{"compound": "B20 CoSi", "space_group": "P213", "system": "-0.5% biaxial strain in the (001) plane", "method": "GFN1-xTB (tight binding)", "total energy per atom referenced to zero strain [meV atom⁻¹]": 0.617, "mean in-plane stress (negative in compression) [GPa]": -1.763}
{"compound": "NbO2", "space_group": "I41/amd", "system": "+0.5% uniaxial strain along [110]", "method": "PET-MAD-S 1.6 (machine-learned potential)", "total energy per atom referenced to zero strain [meV atom⁻¹]": 0.207, "σ (uniaxial, tension positive) [GPa]": 1.106}
{"compound": "CoPdNi2Si8", "space_group": "Cm", "system": "under biaxial strain of +0.8% in the (010) plane", "method": "MACE-MPA-0 (machine-learned potential)", "total energy per atom referenced to zero strain [meV atom⁻¹]": 1.104, "mean in-plane stress (negative in compression) [GPa]": 1.576}
{"compound": "ScInGaN3", "space_group": "Imm2", "system": "-1.2% biaxial strain in the (001) plane", "method": "PBEsol", "total energy per atom referenced to zero strain [meV atom⁻¹]": 2.126, "mean in-plane stress (negative in compression) [GPa]": -2.030}
{"compound": "Pb2ZrSnO6", "space_group": "I4mm", "system": "under biaxial strain of +0.5% in the (001) plane", "method": "MACE-MPA-0 (machine-learned potential)", "total energy per atom referenced to zero strain [meV atom⁻¹]": 0.489, "mean in-plane stress (negative in compression) [GPa]": 1.070}
{"compound": "VTaC2", "space_group": "P-6", "system": "under biaxial strain of -1.2% in the (11-20) plane", "method": "MACE-MPA-0 (machine-learned potential)", "total energy per atom referenced to zero strain [meV atom⁻¹]": 2.619, "mean in-plane stress (negative in compression) [GPa]": -3.237}
{"compound": "2H-SiC", "space_group": "P63mc", "system": "-0.75% biaxial strain in the (0001) plane", "method": "rSCAN", "total energy per atom referenced to zero strain [meV atom⁻¹]": 2.382, "mean in-plane stress (negative in compression) [GPa]": -4.910}
{"compound": "ZrWTe8", "space_group": "P422", "system": "under biaxial strain of +1.2% in the (001) plane", "method": "PET-MAD-S 1.6 (machine-learned potential)", "total energy per atom referenced to zero strain [meV atom⁻¹]": 2.390, "mean in-plane stress (negative in compression) [GPa]": 0.982}
{"compound": "AuAg2CuIn12", "space_group": "Pmm2", "system": "under biaxial strain of +1.6% in the (100) plane", "method": "PET-OMat-S (machine-learned potential)", "total energy per atom referenced to zero strain [meV atom⁻¹]": 1.076, "mean in-plane stress (negative in compression) [GPa]": 0.398}
{"compound": "SiO2", "space_group": "Pna21", "system": "+0.75% shear deformation between [100] and [010]", "method": "non-SCC DFTB (tight binding)", "total energy per atom referenced to zero strain [meV atom⁻¹]": 0.064, "shear stress [GPa]": 0.196}
{"compound": "Ti2CoCu", "space_group": "P4/mmm", "system": "uniaxial strain ∥ [100]: +1%", "method": "EAM (force field)", "total energy per atom referenced to zero strain [meV atom⁻¹]": 0.238, "σ (uniaxial, tension positive) [GPa]": 0.569}
{"compound": "Mg2ZnO3", "space_group": "P-3m1", "system": "-3.6% strain along [0001], no Poisson relaxation", "method": "r²SCAN", "total energy per atom referenced to zero strain [meV atom⁻¹]": 13.80, "σ (uniaxial, tension positive) [GPa]": -13.23}
{"compound": "SrScSn2Si2", "space_group": "Amm2", "system": "-1.5% biaxial strain in the (001) plane, other dimensions held", "method": "PBEsol", "remark": "doubtful", "total energy per atom referenced to zero strain [meV atom⁻¹]": 5.241}
{"compound": "MoTe2", "system": "sheet, +4.8% uniaxial strain along a shortest lattice vector", "method": "MACE-MPA-0 (machine-learned potential)", "total energy per atom referenced to zero strain [meV atom⁻¹]": 20.19, "in-plane uniaxial stress (+ tensile, − compressive) [N/m]": 3.524}
{"compound": "InGa4P2Sb3", "space_group": "R3m", "system": "under biaxial strain of +0.75% in the (0001) plane", "method": "PET-OMat-S (machine-learned potential)", "total energy per atom referenced to zero strain [meV atom⁻¹]": 1.149, "mean in-plane stress (negative in compression) [GPa]": 0.864}
{"compound": "NaH2AlCO5", "space_group": "Imma", "system": "uniaxial strain ∥ [001]: -2%", "method": "PBEsol", "total energy per atom referenced to zero strain [meV atom⁻¹]": 0.955, "σ (uniaxial, tension positive) [GPa]": -1.444}